Simulation summary

PdAuAl₄ (P4/mmm, #123) | DFT-r2SCAN | elastic constant C11: 177 GPa | elastic constant C12: 79.8 GPa | elastic constant C13: 97.2 GPa | elastic constant C33: 161 GPa | elastic constant C44: 49.3 GPa | elastic constant C66: 32.2 GPa
Lu6Si4O17 (P2/c) | DFT-r2SCAN | elastic constant C11: 230 GPa | elastic constant C12: 94.6 GPa | elastic constant C13: 114 GPa | elastic constant C22: 265 GPa | elastic constant C23: 62.6 GPa | elastic constant C33: 175 GPa
MnRhPdSn (I-4m2, #119) | DFT-r2SCAN | elastic constant C11: 268 GPa | elastic constant C12: 85.1 GPa | elastic constant C13: 133 GPa | elastic constant C33: 225 GPa | elastic constant C44: 81.3 GPa | elastic constant C66: -0.1 GPa
TiMo₂Ga (Ama2, #40) | DFT-r2SCAN | elastic constant C44: 103 GPa | elastic constant C55: 66.7 GPa | elastic constant C66: 71.2 GPa
La₂MgPt₃Ge₄ (P-4m2, #115) | DFT-r2SCAN | elastic constant C11: 183 GPa | elastic constant C12: 67.2 GPa | elastic constant C13: 96.5 GPa | elastic constant C33: 166 GPa | elastic constant C44: 59.3 GPa | elastic constant C66: 39.6 GPa
Ag₂NiVSe₄ (P-42m, #111) | r2SCAN+rVV10 | elastic constant C11: 51.6 GPa | elastic constant C12: 16.2 GPa | elastic constant C13: 16.1 GPa | elastic constant C33: 66.5 GPa | elastic constant C44: 7.4 GPa | elastic constant C66: 4.5 GPa
C6H10N8O12Sr (C2/c) | r2SCAN+rVV10 | elastic constant C46: 1.8 GPa
C₁₅H₁₂CdN₄O₄ (P-1, #2) | r2SCAN+rVV10 | elastic constant C24: 1.0 GPa | elastic constant C25: 6.6 GPa | elastic constant C26: 4.1 GPa | elastic constant C34: -4.7 GPa | elastic constant C35: 4.7 GPa | elastic constant C36: 5.3 GPa
LaSbO (C2/m, #12) | DFT-r2SCAN (remark: elastically unstable) | elastic constant C46: 18.7 GPa
Ta₄Zn₅ (I4/mmm, #139) | DFT-r2SCAN | elastic constant C11: 210 GPa | elastic constant C12: 88.6 GPa | elastic constant C13: 132 GPa | elastic constant C33: 229 GPa | elastic constant C44: 113 GPa | elastic constant C66: 80.9 GPa
Ag₅VS₄Cl₂ (Amm2, #38) | DFT-r2SCAN | elastic constant C11: 68.3 GPa | elastic constant C12: 41.7 GPa | elastic constant C13: 40.6 GPa | elastic constant C22: 69.9 GPa | elastic constant C23: 50.6 GPa | elastic constant C33: 65.0 GPa
K₃InC₁₂O₁₂F₁₈ (P-3, #147) | DFT-r2SCAN | elastic constant C11: 17.2 GPa | elastic constant C12: 5.2 GPa | elastic constant C13: 7.7 GPa | elastic constant C33: 18.5 GPa | elastic constant C44: 7.3 GPa | elastic constant C14: 1.5 GPa
CaLa₂Ag₂ (P4/mbm, #127) | DFT-r2SCAN (remark: elastically unstable) | elastic constant C11: 43.1 GPa | elastic constant C12: 45.5 GPa | elastic constant C13: 36.0 GPa | elastic constant C33: 48.5 GPa | elastic constant C44: 14.4 GPa | elastic constant C66: 8.2 GPa
La6AlSi2 (Immm) | DFT-r2SCAN | elastic constant C44: 28.4 GPa | elastic constant C55: 24.1 GPa | elastic constant C66: 19.8 GPa
C14H22CoN4O10 (P-1) | r2SCAN+rVV10 | elastic constant C24: -3.9 GPa | elastic constant C25: -2.2 GPa | elastic constant C26: -1.2 GPa | elastic constant C34: -3.0 GPa | elastic constant C35: -4.9 GPa | elastic constant C36: 0.2 GPa
BaMo2F8 (Immm) | r2SCAN+U | elastic constant C44: 14.2 GPa | elastic constant C55: 23.9 GPa | elastic constant C66: 5.3 GPa